compound, symmetry, case, method, result
Ni5AuSn6, R-3, at 12 GPa, PET-OMat-S (machine-learned potential), volume per atom 17 Å³ per atom
Li1 Pt2 Y1, I4/mmm, -, PET-OMAD-S (machine-learned potential), Hill shear modulus 34.98 GPa; Young's modulus (Voigt–Reuss–Hill average) 95.19 GPa; C11 140.1 GPa; C12 89.35 GPa; C13 102.5 GPa; C33 165.2 GPa
Zr2CrZn3, R-3m, -, DFT (PBEsol), bulk elastic modulus 112 GPa
Cu1 Ru1 W2, Cmmm, -, r2SCAN meta-GGA, resistivity ρ at 300 K 15 μΩ·cm
Ag2 Au3, C2/m, -, DFT (PBEsol), density of states N(E) averaged over approximately EF ± 0.2 eV 0.265 states/eV per atom; Hill shear modulus 32.43 GPa; Young's modulus (Voigt–Reuss–Hill average) 90.79 GPa; isotropic Poisson ratio (VRH) 0.400; longitudinal sound speed in the polycrystalline material 3.497 km s⁻¹; transverse sound velocity vt of the polycrystalline aggregate 1.428 km s⁻¹
Ag3 C6 Co1 N6, P-31m, -, DFT (PBEsol), formation enthalpy 0.4 eV per atom
Ag2 Al2 La1, I4/mmm, -, HSE06 hybrid DFT, density of states N(E) averaged over approximately EF ± 0.2 eV 0.465 states/eV per atom
Pd1 Sb1 Sn1, F-43m, at the lattice parameters of NiSnSb, HSE06 hybrid DFT, density of states N(E) averaged over approximately EF ± 0.2 eV 0.459 states/eV per atom; Fermi velocity averaged over the Fermi surface 8.862 10⁵ m/s